Simulation summary

PBEsol + non-self-consistent spin-orbit coupling on rescaled r²SCAN geometries predicts that a free-standing 0.43 nm thick (11-20) film of Al3Ir (P63/mmc) (2 atomic layers, 300 K, current along [1-100]) (remark: not checked against measurements) has a ballistic electrical conductance per unit width with a rigid -0.2 eV shift of the Fermi level of 2.42 G₀/nm, a ballistic electrical conductance per unit width with a rigid -0.1 eV shift of the Fermi level of 1.92 G₀/nm, a ballistic electrical conductance per unit width with a rigid +0.1 eV shift of the Fermi level of 3.45 G₀/nm and a ballistic electrical conductance per unit width with a rigid +0.2 eV shift of the Fermi level of 3.09 G₀/nm.
HSE06 + transition-state theory with a kT/h prefactor predicts that V_O near the SiO₂/Si(001) interface (0.1 Å into the Si from interface 1, total charge 0, reaction: Si-Si + HF → Si-F + H-Si) (remark: one path at one site in one model; not checked against measurements) has a common logarithm of the forward rate coefficient in s⁻¹, with zero-point correction, at 125 °C of -5.4, a common logarithm of the forward rate coefficient in s⁻¹, with zero-point correction, at 400 °C of 2.3, a log10(k_reverse [s⁻¹]) at 125 °C, incl. ZPE of -11.2 and a log10(k_reverse [s⁻¹]) at 400 °C, incl. ZPE of -1.1.
r²SCAN gives Sc on Ga's site next to Si on Ga's site in wurtzite GaN (P63mc) (charge +1, C1 symmetry, local vibrational mode: the 4th highest of 7, mainly a stretch of N-Si) (remark: may lie within the host's longitudinal optical band) a harmonic vibrational frequency of 762 cm^-1, a wavenumber ν̃ in the harmonic approximation (Si-30 replacing Si-28 on the defect's Si site) of 757 cm^-1 and a mode wavenumber in the harmonic approximation (one N 1.79 Å from the defect's Si labelled as ¹⁵N rather than ¹⁴N) of 750 cm^-1.
LDA predicts that polar o-phase Hf₀.₅Zr₀.₅O₂ (Pca21, No. 29) with anion-site fractions of 1.56% N and 1.56% F (zero stress, single Hf₁₆Zr₁₆O₆₂NF SQS, lowest-energy unconstrained switching path found, 32 f.u. reversed) (remark: not checked against measurements) has a polarization reversal barrier of 54.7 meV per formula unit.
r²SCAN+rVV10 gives the band of the bend of OH bonded to Si (mixed with the Si-O stretch of OH bonded to Si; motion of the slab's own bonds; the higher in wavenumber of 2 such; 4 modes per cell) at the reacting site before the step O-SiMe3* + BCl3 → O-BCl2* + SiMe3Cl (earlier: SiMe3(NMe2) binds at O-H and loses NMe2 as HNMe2) on hydroxylated α-cristobalite SiO₂(101) (single silanols, 4.9 OH/nm²) (cell covering 1.6 square nanometres) (remark: such values missed their lab check in r2SCAN+rVV10) a lowest harmonic frequency in the band of 963 cm^-1 and a harmonic vibrational frequency of the band's highest mode of 984 cm^-1.
r²SCAN predicts that beryllium-doped InSb (F-43m) with a dopant concentration of 2.3×10²⁰ atoms/cm³ (1.56% of the indium replaced) (ordered doping with neutral centers, lattice parameters constrained to undoped r2SCAN+rVV10 values, excluding spin-orbit coupling) (remark: the same calculation in HSE06 missed its lab check) has a theoretical band gap change of the undoped host at the same hole concentration in a jellium background of 0.002 eV, an optical band gap widening (undoped host, same hole concentration, jellium background) of 0.259 eV, an optical mass m_opt with the acceptors replaced by host atoms and jellium at the same hole count of 0.365 mₑ and an unscreened plasma frequency ħω_p (undoped host, same hole density, compensating jellium) of 0.922 eV.
HSE06 on r²SCAN geometries gives an O atom (bonded to 2 Ga and 1 Zn; 2.96 Å from the defect) at an O vacancy (charge 0; the missing O was bonded to 3 Ga; nearest metals Ga at 1.6 Å, Ga at 1.6 Å, Ga at 2.9 Å, Zn at 3.7 Å and Ga at 3.7 Å) in amorphous GaZnO_x (Ga/Zn = 5/1) (remark: such values missed their lab check; a learned potential made the glass) a C_Q (e²qQ/h) of ¹⁷O of 5.19 MHz.
DD-PBE0 on HSE06 geometries gives the (N_O–Si_Al) defect complex in θ-aluminium oxide (C2/m) (charge +1, spin 1/2, on the Al site with 4 O at a mean 1.77 Å and the O site with 3 Al at a mean 1.79 Å, about C1 symmetry, nucleus: O with 3 Al at 1.76 to 1.86 Å, 2.89 Å from the atom with the most spin) a Fermi contact hyperfine coupling a_iso of ¹⁷O of -3.36 MHz, an anisotropic ¹⁷O hyperfine coupling constant b (A∥ = a + 2b) of -3.69 MHz, a ¹⁷O nuclear quadrupole coupling e²Qq/h of 3.70 MHz and an atomic spin population (Voronoi partitioning) of 0.020 electrons.
r²SCAN ΔSCF on HSE06 geometries predicts that a Zr atom (bonded to 5 O at 1.97 to 2.81 Å; 3.9 Å from the defect's centre; 2.3 Å into the amorphous Hf0.5Zr0.5O2 from the interface) at an O vacancy (charge -2; 5.6 Å into the amorphous Hf0.5Zr0.5O2 from the interface) in a stack of all-amorphous Hf₀.₅Zr₀.₅O₂-on-SiO₂ stack (remark: atoms' shifts narrowly missed their lab check; one small model of the interface; includes a wider rearrangement of the stack) has a change in the same atom's Zr 3d binding energy on introducing the defect of -2.04 eV.
HSE06 predicts that a Ca_Hf center in monoclinic hafnium dioxide (P2₁/c) (charge -1, spin 1/2, about C1 symmetry, nucleus: O with 3 Hf at 2.04 to 2.19 Å, 2.74 Å from the atom with the most spin) (remark: this charge is never the stable one) has a Fermi contact hyperfine coupling a_iso of ¹⁷O of -9.30 MHz, an anisotropic ¹⁷O hyperfine coupling constant b (A∥ = a + 2b) of -7.75 MHz, an atomic spin population (Voronoi partitioning) of 0.043 electrons, a l = 0 projected spin population in the atom's PAW sphere of 0.001 electrons and a spin-up minus spin-down p occupation in the atom's PAW sphere of 0.040 electrons.
LAK on r²SCAN geometries gives an In atom (bonded to 6 O; 3.37 Å from the defect) at an O vacancy (charge +2; the missing O was bonded to 3 In and 1 Zn; nearest metals In at 2.0 Å, Zn at 2.4 Å, In at 2.5 Å, In at 2.6 Å and Zn at 3.2 Å) in amorphous InZnO_x (In/Zn = 2/1) (remark: such values missed their lab check, which had only other elements; a learned potential made the glass) a quadrupole coupling constant C_Q of ¹¹⁵In of -133 MHz.
HSE06-D3(BJ)//r²SCAN+rVV10 gives the reaction Ga(C2H5)3(g) → Ga(C2H5)2* + C2H5* (dissociative adsorption) at two atoms of one trimer (bare As and bare As) on (111)B-oriented InAs with a clean 2×2 surface (cell cross-section 1.92 nm² parallel to the surface) (remark: not checked against measurements) an adsorption energy prior to reaction, negative for binding of -1.13 eV and a reaction energy for the lowest-energy site found, from separated reactants to product of -1.70 eV.
r²SCAN+rVV10 predicts that one Ne atom in vitreous MgSiO₃ (static geometry at the minimum-energy site of one simulation cell, centre 2.51 Å from the closest atom of the guest-free glass, closest contact Ne···Mg = 2.49 Å) (remark: a learned potential made the glass; bonds of the glass change) has a harmonic wavenumber ν̃ of the highest-frequency guest mode in a rigid glass matrix of 160 cm^-1, a rigid-host harmonic frequency ω of guest mode 2 (in descending order of frequency) of 140 cm^-1 and a harmonic wavenumber ν̃ of the 3rd highest guest mode in a rigid glass matrix of 80 cm^-1.
PBEsol on r²SCAN geometries gives the As PKA in aluminium arsenide (F-43m) (E_PKA = 18.8 eV, one run, T = 0 K, 144 atoms, CN = 4 (Al), initial velocity along [0.32 -0.48 1], 26° off the PKA→bonded neighbor vector, impact parameter b = 1.1 Å to Al 2.2 Å ahead) (remark: not checked against measurements) a total formation energy of the relaxed residual defects of 4.61 eV.
binary-encounter-Bethe (BEB) theory on G0W0 levels//ωB97X-D3(BJ) predicts that gaseous MoHF4 (name: tetrafluorohydridomolybdenum) (remark: not checked against measurements) has a total electron ionization cross section at 100 eV of 9.35 Å², a total electron ionization cross section at 200 eV of 8.53 Å², a total electron ionization cross section at 500 eV of 5.61 Å² and a total electron ionization cross section at 1000 eV of 3.57 Å².
LC-ωPBE + transition-state theory with a kT/h prefactor predicts that a near-interfacial As DB backed by one Al and two Ga in the Al₂O₃/GaAs(001) heterostructure (As-terminated substrate) (1.0 Å into the GaAs from interface 2, the lower As-terminated (001) face of GaAs against Al2O3, total charge 0, reaction: As• + NH3 → As-NH2 + H) (remark: one path at one site in one model; the released atom ends up bonded, not free; not checked against measurements) has a common logarithm of the forward rate coefficient in s⁻¹, with zero-point correction, at 125 °C of -1.5, a common logarithm of the forward rate coefficient in s⁻¹, with zero-point correction, at 400 °C of 4.6, a log10(k_reverse [s⁻¹]) at 125 °C, incl. ZPE of -7.0 and a log10(k_reverse [s⁻¹]) at 400 °C, incl. ZPE of 1.4.